- m-HfO2, Al replacing Hf neighboring Al replacing Hf (Al_Hf–Al_Hf): DFT-HSE06 (remark: the host may rearrange around Al_Hf–Al_Hf(+2); a lower state of Al_Hf–Al_Hf(+2) may be missing) defect magnetic moment μ in the q = +2 state 2 μB